DFT results

r2SCAN on HSE06 geometries predicts that the complex formed by a Sc-for-Al substitution and a S-for-N substitution in Al1 N1 (Q = 0, S = 1/2, point group ~Cs) has a net spin magnetization summed over all Al sites of 0.24 electrons, a net spin magnetization summed over all N sites of 0.17 electrons, a net spin magnetization summed over all S sites of 0.08 electrons and a net spin magnetization summed over all Sc sites of 0.51 electrons.
HSE06 gives Al on La's site next to Zr on La's site in hexagonal La2O3 [P-3m1] (charge 0, spin 1/2, about Cs symmetry) (remark: this charge is never the stable one) a net spin magnetization summed over all Al sites of 0.01 electrons, a net spin magnetization summed over all La sites of 0.17 electrons, a net spin magnetization summed over all O sites of 0.35 electrons and a net spin magnetization summed over all Zr sites of 0.47 electrons.
DD-PBE0 on HSE06 geometries predicts that Mg on Al's site next to N on O's site in α-Al2O3 [R-3c] (charge -1, spin 1/2, about C1 symmetry) has a net spin magnetization summed over all Al sites of 0.01 electrons, a net spin magnetization summed over all Mg sites of 0.02 electrons, a net spin magnetization summed over all N sites of 0.85 electrons and a net spin magnetization summed over all O sites of 0.12 electrons.
r2SCAN on HSE06 geometries gives the complex formed by a N-for-O substitution and an Al-for-Hf substitution in orthorhombic Hf1 O2 [Pca21] (q = -1, S = 1/2, 3-fold coordinated O site with a mean Hf–O distance of 2.10 Å, approximate C1 symmetry) (remark: the electron may be partly the host's own) a net spin magnetization summed over all Al sites of -0.01 electrons, a net spin magnetization summed over all Hf sites of -0.01 electrons, a net spin magnetization summed over all N sites of 0.85 electrons and a net spin magnetization summed over all O sites of 0.16 electrons.